We ran r2SCAN on Cs2TeI3Cl3 in Fmm2 (remark: doubtful: the cell and its end members may not have kept one structure) and found that its enthalpy of mixing ΔH<sub>mix</sub> from the Fm-3m end members Cs<sub>2</sub>TeI<sub>6</sub> and Cs<sub>2</sub>TeCl<sub>6</sub> is 25.23 meV per atom.